Calculated properties

crystal & system & theory & remark & binding energy of H relative to interstitial H at 2.1 Å into the amorphous Al$_2$O$_3$, positive for bound, E$_F$ at the a-Al$_2$O$_3$ midgap [eV] \\
\hline
defect complex of an oxygen vacancy and an added hydrogen atom near the a-Al$_2$O$_3$/a-SiO$_2$ heterointerface & depth in a-Al$_2$O$_3$ = 5.2 Å, relative to interface 1 & HSE06 & one site in one model; includes a wider rearrangement of the stack; a lower structure may be missing; the passivant doesn't stay bonded at the defect; binding against interstitial H probably comes from the glass's unlike sites, not an attraction; its depth differs with its charge; not checked against measurements & 1.37 \\